First-principles data

Crystal	Space group	Case	Theory	Remark	Result
Hg3Zn3Se5Te	P3m1	Bi substituting for Se (site 5 of 5), 20% Bi	LAK	-	calculated energy gap between occupied and unoccupied states 0.000 eV
InGa4P3As2	Cm	neutral vacancy on the Ga sublattice (site 3 of 4), supercell of 30 atoms	DFT (PBEsol)	-	calculated energy gap between occupied and unoccupied states 0.000 eV
Hg6S3Se2Te	P3m1	-	PBE+D4	-	calculated energy gap between occupied and unoccupied states 0.000 eV
SiC (carborundum)	C2/m	N dopant on a C site, substituted fraction x = 1/14	PBE+D3(BJ)	-	calculated energy gap between occupied and unoccupied states 0.000 eV
Mo4S5Te3	P3m1	-	DFT (PBE)	-	calculated energy gap between occupied and unoccupied states 0.000 eV
Zn2HfO4	I41/amd	P dopant on an O site, substituted fraction x = 1/16	DFT-LDA	-	calculated energy gap between occupied and unoccupied states 0.000 eV
Ga2AlN2P	Cm	Hg dopant on a Ga site (site 2 of 4), 12.5% Hg substitution	LAK	-	calculated energy gap between occupied and unoccupied states 0.000 eV
In3As2Sb	P1	Mg dopant on an In site (site 4 of 6), substituted fraction x = 1/12	revTPSS	-	calculated energy gap between occupied and unoccupied states 0.000 eV
SiGe	P-6m2	In dopant on a Si site (next to 4 Ge), 25% In substitution	DFT (PBE)	-	calculated energy gap between occupied and unoccupied states 0.000 eV
GaAl5P4Sb2	Cm	Mg dopant on an Al site (site 3 of 5), 20% Mg substitution	r2SCAN meta-GGA	-	calculated energy gap between occupied and unoccupied states 0.000 eV
Pb2ZnO3	P4mm	Tl substituting for Pb (site 1 of 4), 12.5% Tl	HSE03	-	calculated energy gap between occupied and unoccupied states 0.000 eV
Sn2GeSi5	Cm	Al dopant on a Si site (site 1 of 3), 5% Al substitution	DFT (PBE)	-	calculated energy gap between occupied and unoccupied states 0.000 eV
Mo4S3Se4Te	P3m1	neutral vacancy on the S sublattice (site 1 of 3), supercell of 48 atoms	r2SCAN+rVV10	-	calculated energy gap between occupied and unoccupied states 0.000 eV
In3GaSe3S	P3m1	Sn dopant on an In site (next to 1 In and 3 S), 16.7% Sn-doped, at a (0001) biaxial strain of -2% (ordered structure's axes)	PBE+D3(BJ)	-	calculated energy gap between occupied and unoccupied states 0.000 eV
Co4SiGe3	R3	Zn dopant on a Co site (next to 6 Co, 6 Ge and 1 Si), biaxial ε∥ = +1% in (0001) ({111} in cubic indices), 6.25% Zn	DFT (PBE)	doubtful: the moment doesn't fit the electron count, so bands are partly filled on this k-mesh	calculated energy gap between occupied and unoccupied states 0.000 eV
Sn4S5Se3	P3m1	Ta dopant on a Sn site (site 2 of 4), 8.33% Ta substitution	PBE+D3(BJ)	-	calculated energy gap between occupied and unoccupied states 0.000 eV
Ga5AlP6	P1	neutral P-on-Ga antisite (site 5 of 5), supercell of 24 atoms	RPBE	-	calculated energy gap between occupied and unoccupied states 0.000 eV
AlGa3Sb4	P-43m	neutral Li in an interstitial position, supercell of 32 atoms	optB88-vdW	-	calculated energy gap between occupied and unoccupied states 0.000 eV
Cd3HgZn2Se6	P3m1	-	DFT (PBE)	-	calculated energy gap between occupied and unoccupied states 0.144 eV
GaAlAsSb	Pm	-	DFT-LDA	-	calculated energy gap between occupied and unoccupied states 0.076 eV
SnSiGe2	Pmm2	As dopant on a Ge site (site 4 of 6), 8.33% As substitution	DFT (PBEsol)	-	calculated energy gap between occupied and unoccupied states 0.000 eV
Al2Ga3As5	Cm	Ti dopant on an Al site (site 2 of 2), substituted fraction x = 1/6	HSE03	-	calculated energy gap between occupied and unoccupied states 1.031 eV; net magnetic moment of the simulation cell (spin only) 1 Bohr magnetons; largest local spin magnetic moment μ_spin 0.876 Bohr magnetons
Ge5Si3	P3m1	neutral vacancy on the Ge sublattice (site 3 of 5), supercell of 32 atoms	MS2	-	calculated energy gap between occupied and unoccupied states 0.000 eV
wurtzite AlN	P63mc	C substituting for N, 5.56% C	HSE06@PBE	doubtful	calculated energy gap between occupied and unoccupied states 1.344 eV
TiSi2O6	C2	vanadium dopant on a Ti site, substituted fraction x = 1/4	PBEsol0	-	calculated energy gap between occupied and unoccupied states 3.625 eV; net magnetic moment of the simulation cell (spin only) 1 Bohr magnetons; largest local spin magnetic moment μ_spin 0.930 Bohr magnetons
B12AsP	R3m	neutral vacancy on the B sublattice (site 3 of 4), supercell of 56 atoms	HSE06@PBE	-	calculated energy gap between occupied and unoccupied states 0.916 eV; net magnetic moment of the simulation cell (spin only) 1 Bohr magnetons; largest local spin magnetic moment μ_spin 0.056 Bohr magnetons
Sn3S2Se	P-3m1	neutral Sn-on-S antisite, supercell of 24 atoms	DFT-LDA	-	calculated energy gap between occupied and unoccupied states 0.000 eV
Ca3Ag3P2Bi	P3	Si dopant on a P site (next to 3 Ag and 6 Ca), substituted fraction x = 1/6	DFT (PBE)	-	calculated energy gap between occupied and unoccupied states 0.000 eV
W4Se5Te3	Pm	neutral W-on-Te antisite (site 2 of 3), 24-atom cell	PBE0	-	calculated energy gap between occupied and unoccupied states 0.819 eV
HfPtSi	Pnma	Ta dopant on a Hf site, substituted fraction x = 1/8	DFT (PBE)	-	calculated energy gap between occupied and unoccupied states 0.000 eV
Zr2Sn2S5Se3	Cm	Cl dopant on a S site (site 2 of 3), substituted fraction x = 1/10	DFT-LDA	-	calculated energy gap between occupied and unoccupied states 0.000 eV
WSSe	P-6m2	neutral W-on-S antisite, supercell of 24 atoms	DFT (PBE)	-	calculated energy gap between occupied and unoccupied states 0.000 eV